monoclinic Mg4Co (001) surface (space group #15), 3.9 Å thick film by DFT-r2SCAN -> electronic density of states near the Fermi level (within about 0.2 eV) 0.604 states/eV per atom, spin polarization P close to the Fermi level -19.81 %, maximum local spin moment 1.578 μB
YAuCuSi2, (100) film, about 10 Å thick, with Pd for the outermost Au by DFT-HSE06 -> work function φ 4.33 eV
monoclinic Y2V2O7 (110) surface (space group #12), 16.0 Å thick film by DFT-r2SCAN -> conduction band minimum below the vacuum level 2.85 eV
AmCl3 (space group P63/m), (0001) surface, 8.2 Å film by DFT-HSE06 (remark: doubtful) -> conduction band minimum below the vacuum level 5.37 eV
rhombohedral CsScS2 (space group #166), neutral scandium self-interstitial, simulation box of 28 atoms by TPSSh (remark: doubtful: the moment doesn't fit the electron count, so bands are partly filled on this k-mesh) -> theoretical widest DOS gap near the Fermi level E_F 2.217 eV, theoretical gap between the highest occupied and lowest unoccupied levels 0.000 eV, M_tot per cell 1.75 μB, maximum local spin moment 0.523 μB
trigonal BaInVF6 (space group #156), neutral barium self-interstitial, simulation box of 27 atoms by DFT-r2SCAN -> maximum host-atom displacement 3.965 angstrom
orthorhombic Sr2PtH6 (110) surface (space group #64), 10.3 Å thick film by LAK -> valence band maximum below the vacuum level 4.02 eV
Ta2MoWSe8 (space group Pm) by rev-vdW-DF2 -> electronic density of states near the Fermi level (within about 0.4 eV) 0.390 states/eV per atom
orthorhombic Cd2HgSSe2 (010) surface (space group #36), 3.7 Å thick film by sX-LDA -> valence band maximum below the vacuum level 6.22 eV
monoclinic InGa2Te2Se (space group #8), sheet, 1L nanosheet by PBEsol+D3 -> hole effective mass (harmonic mean over directions) 0.447 m_0
CoPtNi6 (space group P-6m2), neutral Co-on-Ni antisite (site 1 of 2), 24-atom cell, from the pure elements by DFT-PBEsol -> E_form -0.10 eV
orthorhombic Pb6SSe3Te2 (space group #25), indium-on-lead substitution (site 2 of 6), on 1 of 12 sublattice sites by DFT-r2SCAN -> lattice parameter a 4.407 angstrom, lattice constant b 6.277 angstrom, lattice constant c 13.23 angstrom, ⟨d⟩ from the doped site to its 6 NNs 3.032 angstrom, relative change in volume per atom -1.015 %
tetragonal FePd2Cu (110) surface (space group #123), 7.7 Å thick film by SevenNet-0 (machine-learned potential) -> specific surface energy 1.24 J m-2
Pd4Au3In2 (space group C2/m) by DFT-r2SCAN -> minimum interatomic distance 2.746 angstrom
rhombohedral TiTa5C3 (space group #146), molybdenum-on-tantalum substitution (site 2 of 3), on 1 of 20 sublattice sites by mBEEF (remark: doubtful: it includes the strain energy of another functional's geometry) -> energy of substitution 0.61 eV
Ti (space group P6/mmm), W substituting for Ti (11-fold site), 1 in 48 by DFT-PBEsol -> electronic density of states near the Fermi level (within about 0.4 eV) 1.181 states/eV per atom
rhombohedral YZr2Cu9 (space group #166), neutral zirconium antisite on the copper site (site 1 of 3), simulation box of 36 atoms by DFT-PBEsol -> electronic density of states near the Fermi level (within about 0.4 eV) 0.820 states/eV per atom
monoclinic Co2Ge3 (010) surface (space group #15), 7.4 Å thick film by DFT-HSE06 -> electronic density of states near the Fermi level (within about 0.2 eV) 0.284 states/eV per atom
tetragonal Ga2PBi (110) surface (space group #122), 10.4 Å thick film by MGGAC -> conduction band minimum below the vacuum level 4.08 eV
rock salt neptunium nitride (001) surface, 9.6 Å thick film by DFT-PBEsol -> specific surface energy 1.65 J m-2
trigonal indium(III) antimonide (InSb) (space group #156), germanium-on-antimony substitution, on 1 of 18 sublattice sites by PET-OMAD-S (machine-learned potential) -> energy of substitution 0.68 eV
monoclinic Ga3Al3P4Sb2 (space group #8), neutral gallium self-interstitial, simulation box of 36 atoms by DFT-PBEsol -> theoretical widest DOS gap near the Fermi level E_F 0.693 eV, theoretical gap between the highest occupied and lowest unoccupied levels 0.000 eV
Cu2CdSiS4 (space group Pmn21), V substituting for Cd, 1 in 4 by r²SCAN+D3(BJ)-ATM -> M_tot per cell 3 μB, maximum local spin moment 2.343 μB
MnCo3Ga4 (space group P4/mmm) by DFT-r2SCAN (remark: doubtful) -> volume per atom 12.2 Å³/atom
chalcopyrite cadmium silicon phosphide, gallium-on-cadmium substitution, 10% Ga doping by DFT-r2SCAN -> lattice parameter a 5.681 angstrom, lattice constant c 10.43 angstrom, ⟨d⟩ from the doped site to its 4 NNs 2.438 angstrom, relative change in volume per atom -0.929 %
rhombohedral SrCu2Sn (11-20) surface (space group #166), 4.4 Å thick film by DFT-PBEsol -> valence band maximum below the vacuum level 3.30 eV
MgRh4ZnGa2 (space group P4/mmm), neutral Rh-on-Zn antisite, 32-atom cell by rev-vdW-DF2 -> electronic density of states near the Fermi level (within about 0.4 eV) 0.446 states/eV per atom
rhombohedral tantalum(IV) sulfide (TaS2) (space group #166), copper-on-tantalum substitution, on 1 of 8 sublattice sites by r²SCAN+rVV10 -> electronic density of states near the Fermi level (within about 0.4 eV) 0.443 states/eV per atom
trigonal Hf3V2Se9Te (space group #156), neutral oxygen interstitial, simulation box of 45 atoms by r²SCAN+D3(BJ) -> electronic density of states near the Fermi level (within about 0.4 eV) 0.338 states/eV per atom, spin polarization P close to the Fermi level 63.97 %, M_tot per cell 7.975 μB, maximum local spin moment 1.756 μB
hexagonal CaNi3Al2 (space group #191) by DFT-r2SCAN -> lattice parameter a 5.242 angstrom, lattice constant c 3.753 angstrom
rhombohedral CaCu4P2 (space group #166), lead-on-copper substitution (6-fold site), on 1 of 16 sublattice sites by DFT (LDA) (remark: doubtful: it includes the strain energy of another functional's geometry) -> energy of substitution 2.71 eV
monoclinic Mg2PdAu8 (space group #12) by DFT-PBEsol -> ΔE_f -0.34 eV per atom